DFT results

With r2SCAN+rVV10, we obtain for Ca3MgTe4 (P4/mmm, #123) a Mg–Te nearest-neighbor distance of 3.00 Å and a Ca–Te nearest-neighbor distance of 3.07 Å.

With r2SCAN+rVV10, we obtain for Mg(BF4)2 (magnesium fluoroborate) (C2/m, #12) a B–F nearest-neighbor distance of 1.34 Å and a Mg–F nearest-neighbor distance of 1.96 Å.